[GGA-PBEsol] Ca2Au2PSb (P3m1): N(E) within ~0.2 eV of EF = 0.136 states/eV per atom, modulus of rigidity (Hill average) = 30.48 GPa, VRH Young's modulus = 78.23 GPa, elastic modulus C11 = 147.9 GPa, elastic modulus C12 = 84.50 GPa, elastic modulus C13 = 29.90 GPa
[r²SCAN] CaScCu2Pb2 (P-3m1): N(E) within ~0.2 eV of EF = 0.411 states/eV per atom